We ran WC on Pb3CdSe4 in R-3m, #166 and found that its computed band gap is 0.32 eV.

When ZrSiTe in P4/nmm (+1% biaxial strain in the (100) plane, other dimensions held) is calculated with HSE06 hybrid DFT, the computed band gap is 0.00 eV.

When rutile HfO2 in P42/mnm is calculated with PBE+U, the computed band gap is 3.90 eV. In experiments on HfO2 (amorphous), the band gap is 5.7 eV (electron energy loss spectroscopy).

We ran GGA-PBE on C14 ScFe2 and found that its computed band gap is 0.00 eV.